First-principles data

dissociation of Ir(acac)3* into Ir(acac)2* and acac* on Ir(111) with 7.4 preadsorbed Si atoms per nm², 1.61 nm² cell, acac: acetylacetonate by harmonic transition-state theory on RPBE//rev-vdW-DF2 (remark: DFT didn't follow the whole path; may be too fast, as any rise to the separated fragments isn't counted) => log10 of the forward rate constant in s⁻¹ (200 °C) 0.6, log10 of the forward rate constant in s⁻¹ (300 °C) 2.9, log10 of the forward rate constant in s⁻¹ (400 °C) 4.6, log10 of the reaction probability per collision from the gas (300 °C) -16.8